DFT results

When Sc6B in P-31m, #162 is calculated with DFT (r2SCAN), the net magnetization is 0.00 μ_B/atom.